{"formula": "GaSb0.75As0.25/Al0.5In0.5As interface, coherently strained to (001)-oriented InP", "xc": "HSE06 + spin-orbit coupling", "conduction band step from GaSb0.75As0.25 to Al0.5In0.5As [eV]": -0.130, "valence band step from Al0.5In0.5As to GaSb0.75As0.25 [eV]": 0.925, "theoretical band gap E_g of GaSb0.75As0.25 [eV]": 0.634, "theoretical band gap E_g of Al0.5In0.5As [eV]": 1.43}
{"formula": "Ga0.8125Al0.1875As/AlAs interface, coherently strained to (001)-oriented GaAs", "xc": "HSE06 + spin-orbit coupling", "conduction band step from Ga0.8125Al0.1875As to AlAs [eV]": -0.0410, "valence band step from AlAs to Ga0.8125Al0.1875As [eV]": 0.478, "theoretical band gap E_g of Ga0.8125Al0.1875As [eV]": 1.53, "theoretical band gap E_g of AlAs [eV]": 1.97}
{"formula": "Al0.5In0.5As/Ga0.8125In0.1875Sb interface, coherently strained to (110)-oriented In0.75Al0.25As", "xc": "HSE06 + spin-orbit coupling", "conduction band step from Al0.5In0.5As to Ga0.8125In0.1875Sb [eV]": 0.302, "valence band step from Ga0.8125In0.1875Sb to Al0.5In0.5As [eV]": -1.08, "theoretical band gap E_g of Al0.5In0.5As [eV]": 1.16, "theoretical band gap E_g of Ga0.8125In0.1875Sb [eV]": 0.382}
{"formula": "Ga0.5In0.5As/Al0.3125Ga0.6875As0.9375Sb0.0625 interface, coherently strained to (001)-oriented AlAs", "xc": "HSE06 + spin-orbit coupling", "conduction band step from Ga0.5In0.5As to Al0.3125Ga0.6875As0.9375Sb0.0625 [eV]": 0.558, "valence band step from Al0.3125Ga0.6875As0.9375Sb0.0625 to Ga0.5In0.5As [eV]": 0.222, "theoretical band gap E_g of Ga0.5In0.5As [eV]": 0.767, "theoretical band gap E_g of Al0.3125Ga0.6875As0.9375Sb0.0625 [eV]": 1.55}
{"formula": "In0.1875Ga0.8125As0.125Sb0.875/In0.1875Al0.8125As on In0.625Al0.375As(001)", "xc": "HSE06 + spin-orbit coupling", "conduction band step from In0.1875Ga0.8125As0.125Sb0.875 to In0.1875Al0.8125As [eV]": 0.0892, "valence band step from In0.1875Al0.8125As to In0.1875Ga0.8125As0.125Sb0.875 [eV]": 1.12, "theoretical band gap E_g of In0.1875Ga0.8125As0.125Sb0.875 [eV]": 0.469, "theoretical band gap E_g of In0.1875Al0.8125As [eV]": 1.68}
{"formula": "Ge0.875Sn0.125/Si0.0625Ge0.84375Sn0.09375 on Si0.59Ge0.41(001)", "xc": "HSE06 + spin-orbit coupling", "conduction band step from Ge0.875Sn0.125 to Si0.0625Ge0.84375Sn0.09375 [eV]": 0.0390, "valence band step from Si0.0625Ge0.84375Sn0.09375 to Ge0.875Sn0.125 [eV]": 0.118, "theoretical band gap E_g of Ge0.875Sn0.125 [eV]": 0.230, "theoretical band gap E_g of Si0.0625Ge0.84375Sn0.09375 [eV]": 0.388}
{"formula": "InAs/Al0.625Ga0.375As0.25Sb0.75 on InP(001)", "xc": "HSE06 + spin-orbit coupling", "conduction band step from InAs to Al0.625Ga0.375As0.25Sb0.75 [eV]": 1.15, "valence band step from Al0.625Ga0.375As0.25Sb0.75 to InAs [eV]": -0.266, "theoretical band gap E_g of InAs [eV]": 0.319, "theoretical band gap E_g of Al0.625Ga0.375As0.25Sb0.75 [eV]": 1.20}
{"formula": "Ga0.5625In0.4375Sb/In0.3125Al0.375Ga0.3125Sb interface, coherently strained to (001)-oriented In0.125Al0.875Sb", "xc": "HSE06 + spin-orbit coupling", "conduction band step from Ga0.5625In0.4375Sb to In0.3125Al0.375Ga0.3125Sb [eV]": 0.396, "valence band step from In0.3125Al0.375Ga0.3125Sb to Ga0.5625In0.4375Sb [eV]": 0.196, "theoretical band gap E_g of Ga0.5625In0.4375Sb [eV]": 0.279, "theoretical band gap E_g of In0.3125Al0.375Ga0.3125Sb [eV]": 0.872}
{"formula": "InP0.6875As0.3125/Sn0.125Ge0.875 interface, coherently strained to (110)-oriented In0.8125Ga0.1875P", "xc": "HSE06 + spin-orbit coupling", "remark": "this method failed a lab check: barrier for electrons", "conduction band step from InP0.6875As0.3125 to Sn0.125Ge0.875 [eV]": -0.168}
{"formula": "AlAs0.4375P0.5625/MgS on GaAs(110)", "xc": "HSE06 + spin-orbit coupling", "remark": "this method failed a lab check: barrier for electrons", "conduction band step from AlAs0.4375P0.5625 to MgS [eV]": 0.391}
{"formula": "Ge/Mg0.75Zn0.25S interface, coherently strained to (110)-oriented GaAs", "xc": "HSE06 + spin-orbit coupling", "remark": "this method failed a lab check: barrier for electrons", "conduction band step from Ge to Mg0.75Zn0.25S [eV]": 0.292}
{"formula": "Hg0.6875Zn0.1875Cd0.125Te/Hg0.375Cd0.625S0.3125Te0.6875 on CdTe(110)", "xc": "HSE06 + spin-orbit coupling", "conduction band step from Hg0.6875Zn0.1875Cd0.125Te to Hg0.375Cd0.625S0.3125Te0.6875 [eV]": -0.0602, "valence band step from Hg0.375Cd0.625S0.3125Te0.6875 to Hg0.6875Zn0.1875Cd0.125Te [eV]": 0.275, "theoretical band gap E_g of Hg0.6875Zn0.1875Cd0.125Te [eV]": 0.132, "theoretical band gap E_g of Hg0.375Cd0.625S0.3125Te0.6875 [eV]": 0.347}
{"formula": "β-Al0.25In0.25Ga1.5O3/β-AlGaO3 interface, coherently strained to (−201)-oriented β-Al0.5Ga1.5O3", "xc": "a dielectric-dependent hybrid + spin-orbit coupling", "conduction band step from β-Al0.25In0.25Ga1.5O3 to β-AlGaO3 [eV]": 0.753, "theoretical band gap E_g of β-Al0.25In0.25Ga1.5O3 [eV]": 5.12, "theoretical band gap E_g of β-AlGaO3 [eV]": 6.23}
{"formula": "PbTiO3/CaSnO3 interface, coherently strained to (001)-oriented La0.5Y0.5GaO3", "xc": "a dielectric-dependent hybrid + spin-orbit coupling", "remark": "this method failed a lab check: barrier for electrons", "conduction band step from PbTiO3 to CaSnO3 [eV]": 1.04}
{"formula": "Ga0.4375In0.5625As/In0.25Ga0.75As0.6875Sb0.3125 interface, coherently strained to (001)-oriented InP", "xc": "HSE06 + spin-orbit coupling", "conduction band step from Ga0.4375In0.5625As to In0.25Ga0.75As0.6875Sb0.3125 [eV]": 0.244, "valence band step from In0.25Ga0.75As0.6875Sb0.3125 to Ga0.4375In0.5625As [eV]": -0.295, "theoretical band gap E_g of Ga0.4375In0.5625As [eV]": 0.601, "theoretical band gap E_g of In0.25Ga0.75As0.6875Sb0.3125 [eV]": 0.550}
{"formula": "InAs/Al0.125Ga0.875As0.0625Sb0.9375 interface, coherently strained to (001)-oriented InP", "xc": "HSE06 + spin-orbit coupling", "conduction band step from InAs to Al0.125Ga0.875As0.0625Sb0.9375 [eV]": 1.03, "valence band step from Al0.125Ga0.875As0.0625Sb0.9375 to InAs [eV]": -0.583, "theoretical band gap E_g of InAs [eV]": 0.319, "theoretical band gap E_g of Al0.125Ga0.875As0.0625Sb0.9375 [eV]": 0.760}
{"formula": "In0.4375Al0.5Ga0.0625As0.75Sb0.25/In0.4375Al0.5Ga0.0625As0.25Sb0.75 on GaSb(001)", "xc": "HSE06 + spin-orbit coupling", "conduction band step from In0.4375Al0.5Ga0.0625As0.75Sb0.25 to In0.4375Al0.5Ga0.0625As0.25Sb0.75 [eV]": 0.377, "valence band step from In0.4375Al0.5Ga0.0625As0.25Sb0.75 to In0.4375Al0.5Ga0.0625As0.75Sb0.25 [eV]": -0.289, "theoretical band gap E_g of In0.4375Al0.5Ga0.0625As0.75Sb0.25 [eV]": 0.897, "theoretical band gap E_g of In0.4375Al0.5Ga0.0625As0.25Sb0.75 [eV]": 0.985}
{"formula": "GaSb0.5625As0.4375/Ga0.875In0.125As interface, coherently strained to (001)-oriented In0.125Al0.875As", "xc": "HSE06 + spin-orbit coupling", "conduction band step from GaSb0.5625As0.4375 to Ga0.875In0.125As [eV]": -0.385, "valence band step from Ga0.875In0.125As to GaSb0.5625As0.4375 [eV]": 0.622, "theoretical band gap E_g of GaSb0.5625As0.4375 [eV]": 0.786, "theoretical band gap E_g of Ga0.875In0.125As [eV]": 1.02}
{"formula": "GaAs/Ga0.5In0.5P interface, coherently strained to (001)-oriented GaAs", "xc": "HSE06 + spin-orbit coupling", "conduction band step from GaAs to Ga0.5In0.5P [eV]": 0.175, "valence band step from Ga0.5In0.5P to GaAs [eV]": 0.461, "theoretical band gap E_g of GaAs [eV]": 1.30, "theoretical band gap E_g of Ga0.5In0.5P [eV]": 1.94, "observed": "the interface of GaAs with Ga0.5In0.5P: valence band offset 0.3 eV (GaAs's edge is the higher); the interface of GaAs with In0.5Ga0.5P: conduction band offset 0.12 eV (In0.5Ga0.5P's edge is the higher)"}
{"formula": "InSb0.125As0.875/AlSb interface, coherently strained to (001)-oriented InAs", "xc": "HSE06 + spin-orbit coupling", "conduction band step from InSb0.125As0.875 to AlSb [eV]": 1.35, "valence band step from AlSb to InSb0.125As0.875 [eV]": -0.0634, "theoretical band gap E_g of InSb0.125As0.875 [eV]": 0.136, "theoretical band gap E_g of AlSb [eV]": 1.42}
{"formula": "In0.3125Ga0.6875As/In0.25Al0.75As on In0.25Al0.75As(001)", "xc": "HSE06 + spin-orbit coupling", "conduction band step from In0.3125Ga0.6875As to In0.25Al0.75As [eV]": 0.710, "valence band step from In0.25Al0.75As to In0.3125Ga0.6875As [eV]": 0.417, "theoretical band gap E_g of In0.3125Ga0.6875As [eV]": 0.801, "theoretical band gap E_g of In0.25Al0.75As [eV]": 1.93}
{"formula": "In0.375Ga0.625As0.8125Sb0.1875/Al0.75Ga0.25As0.5Sb0.5 interface, coherently strained to (001)-oriented InP", "xc": "HSE06 + spin-orbit coupling", "conduction band step from In0.375Ga0.625As0.8125Sb0.1875 to Al0.75Ga0.25As0.5Sb0.5 [eV]": 0.907, "valence band step from Al0.75Ga0.25As0.5Sb0.5 to In0.375Ga0.625As0.8125Sb0.1875 [eV]": 0.145, "theoretical band gap E_g of In0.375Ga0.625As0.8125Sb0.1875 [eV]": 0.505, "theoretical band gap E_g of Al0.75Ga0.25As0.5Sb0.5 [eV]": 1.56}
{"formula": "Ge0.5Si0.5/Si interface, coherently strained to (001)-oriented Si0.875Ge0.125", "xc": "HSE06 + spin-orbit coupling", "conduction band step from Ge0.5Si0.5 to Si [eV]": -0.257, "valence band step from Si to Ge0.5Si0.5 [eV]": 0.463, "theoretical band gap E_g of Ge0.5Si0.5 [eV]": 0.842, "theoretical band gap E_g of Si [eV]": 1.05, "observed": "the interface of Si with Si0.5Ge0.5: conduction band offset 30 meV (Si0.5Ge0.5's edge is the higher, film, strained, on unstrained Si (y = 0), error 60 meV, in situ x-ray photoemission), valence band offset 360 meV (Si0.5Ge0.5's edge is the higher, film, strained, on unstrained Si (y = 0), error 60 meV, in situ x-ray photoemission)"}
{"formula": "ZnO/Zn0.625Mg0.375O interface, coherently strained to (10−10)-oriented Cd0.24Zn0.76O", "xc": "HSE06 + spin-orbit coupling", "conduction band step from ZnO to Zn0.625Mg0.375O [eV]": 0.493, "theoretical band gap E_g of ZnO [eV]": 2.32, "theoretical band gap E_g of Zn0.625Mg0.375O [eV]": 3.10}
{"formula": "AgNbO3/NaSbO3 interface, coherently strained to (001)-oriented SrTiO3", "xc": "a dielectric-dependent hybrid + spin-orbit coupling", "remark": "this method failed a lab check: barrier for electrons", "conduction band step from AgNbO3 to NaSbO3 [eV]": -0.431}
{"formula": "GaSb0.25As0.75/In0.5Ga0.5As0.125P0.875 interface, coherently strained to (001)-oriented GaAs", "xc": "HSE06 + spin-orbit coupling", "conduction band step from GaSb0.25As0.75 to In0.5Ga0.5As0.125P0.875 [eV]": 0.0999, "valence band step from In0.5Ga0.5As0.125P0.875 to GaSb0.25As0.75 [eV]": 0.742, "theoretical band gap E_g of GaSb0.25As0.75 [eV]": 0.941, "theoretical band gap E_g of In0.5Ga0.5As0.125P0.875 [eV]": 1.78}
{"formula": "InAs/AlAs0.375Sb0.625 on InP(001)", "xc": "HSE06 + spin-orbit coupling", "conduction band step from InAs to AlAs0.375Sb0.625 [eV]": 1.09, "valence band step from AlAs0.375Sb0.625 to InAs [eV]": 0.00958, "theoretical band gap E_g of InAs [eV]": 0.319, "theoretical band gap E_g of AlAs0.375Sb0.625 [eV]": 1.41}
{"formula": "InSb0.1875As0.8125/AlSb0.625As0.375 interface, coherently strained to (001)-oriented In0.75Al0.25As", "xc": "HSE06 + spin-orbit coupling", "conduction band step from InSb0.1875As0.8125 to AlSb0.625As0.375 [eV]": 1.09, "valence band step from AlSb0.625As0.375 to InSb0.1875As0.8125 [eV]": 0.284, "theoretical band gap E_g of InSb0.1875As0.8125 [eV]": 0.111, "theoretical band gap E_g of AlSb0.625As0.375 [eV]": 1.48}
{"formula": "Ga0.6875In0.3125As/In0.3125Al0.375Ga0.3125As interface, coherently strained to (001)-oriented In0.25Al0.75As", "xc": "HSE06 + spin-orbit coupling", "conduction band step from Ga0.6875In0.3125As to In0.3125Al0.375Ga0.3125As [eV]": 0.375, "valence band step from In0.3125Al0.375Ga0.3125As to Ga0.6875In0.3125As [eV]": 0.210, "theoretical band gap E_g of Ga0.6875In0.3125As [eV]": 0.801, "theoretical band gap E_g of In0.3125Al0.375Ga0.3125As [eV]": 1.39}
{"formula": "In0.5Al0.0625Ga0.4375As/GaAs0.4375Sb0.5625 on InP(001)", "xc": "HSE06 + spin-orbit coupling", "conduction band step from In0.5Al0.0625Ga0.4375As to GaAs0.4375Sb0.5625 [eV]": 0.424, "valence band step from GaAs0.4375Sb0.5625 to In0.5Al0.0625Ga0.4375As [eV]": -0.473, "theoretical band gap E_g of In0.5Al0.0625Ga0.4375As [eV]": 0.742, "theoretical band gap E_g of GaAs0.4375Sb0.5625 [eV]": 0.693}
{"formula": "Si0.25Ge0.75/Si on Si(001)", "xc": "HSE06 + spin-orbit coupling", "conduction band step from Si0.25Ge0.75 to Si [eV]": -0.272, "valence band step from Si to Si0.25Ge0.75 [eV]": 0.786, "theoretical band gap E_g of Si0.25Ge0.75 [eV]": 0.608, "theoretical band gap E_g of Si [eV]": 1.12}
{"formula": "Sn0.125Ge0.875/Si0.875Ge0.0625Sn0.0625 interface, coherently strained to (110)-oriented Ge0.9Sn0.1", "xc": "HSE06 + spin-orbit coupling", "conduction band step from Sn0.125Ge0.875 to Si0.875Ge0.0625Sn0.0625 [eV]": -0.141, "valence band step from Si0.875Ge0.0625Sn0.0625 to Sn0.125Ge0.875 [eV]": 0.511, "theoretical band gap E_g of Sn0.125Ge0.875 [eV]": 0.295, "theoretical band gap E_g of Si0.875Ge0.0625Sn0.0625 [eV]": 0.666}